Calculated properties

| formula | symmetry | theory | width of hyperbolic range [eV] | mean interband ε2 from 800 to 2500 nm |
|---|---|---|---|---|
| monoclinic ordered La3NSe1.5S0.5 | No. 12 | DFT (r2SCAN) | 0.00 | 20 |
| Nb12MoIn3 | Pmmm | DFT (r2SCAN) | 0.00 | 65 |
| orthorhombic VNi6Zn5 | No. 65 | DFT (r2SCAN) | 0.00 | 39 |
| orthorhombic Cu8Zn2Al | No. 71 | DFT (r2SCAN) | 0.00 | 27 |
| tetragonal NbVFe2 | No. 123 | DFT (r2SCAN) | 0.00 | 46 |
| Th6PSe3S2 | C2/m | r2SCAN+rVV10 | 0.00 | 34 |
| tetragonal TiV2Rh9 | No. 123 | DFT (r2SCAN) | 0.00 | 61 |
| orthorhombic LaMg5Cu2 | No. 71 | DFT (r2SCAN) | 0.00 | 39 |
| Sr2LaPd2 | P4/mbm | DFT (r2SCAN) | 0.00 | 29 |
| tetragonal MgInGa6 | No. 123 | DFT (r2SCAN) | 0.00 | 116 |
| Ba2In6Sn3 | P-62m | DFT (r2SCAN) | 0.00 | 47 |
| tetragonal SrY4Al5 | No. 123 | DFT (r2SCAN) | 0.00 | 25 |
| monoclinic Cu5Zn | No. 12 | DFT (r2SCAN) | 0.00 | 8.8 |
| orthorhombic ScHf2Zr7 | No. 71 | DFT (r2SCAN) | 0.00 | 44 |
| monoclinic Y2Cu2Ga3 | No. 12 | DFT (r2SCAN) | 0.00 | 39 |
| trigonal Rb3Ag2CaCl9 | No. 164 | r2SCAN+rVV10 | 0.12 | 7.9 |
| La4GaSe2S | P2/m | r2SCAN+rVV10 | 0.00 | 19 |
| tetragonal Y2Ni4ZnSn3 | No. 115 | DFT (r2SCAN) | 0.00 | 27 |
| monoclinic La5Al4 | No. 12 | DFT (r2SCAN) | 0.00 | 45 |
| monoclinic HoNi2B2 | No. 15 | DFT (r2SCAN) | 0.00 | 33 |
| tetragonal BaLa2Ag | No. 99 | DFT (r2SCAN) | 0.00 | 38 |
| RuCuZn3 | Cmcm | DFT (r2SCAN) | 0.00 | 37 |
| monoclinic Au3In4 | No. 12 | DFT (r2SCAN) | 0.00 | 34 |
| orthorhombic SrIn3Ga2 | No. 71 | DFT (r2SCAN) | 0.00 | 51 |